First-principles data

r2SCAN+rVV10 gives Cl8I3Sb (space group P-1, triclinic) an electron band mass of 2.89 m_0.